formula	space group	functional	ω$_{LO}$,max [1/cm]
ordered ZnGe$_{0.5}$Si$_{0.5}$As$_{2}$	I$\bar{4}$, No. 82	DFT (r2SCAN)	391
MgMnTe$_{2}$	P$\bar{4}$m2, No. 115	r²SCAN+rVV10 and PBEsol+U	292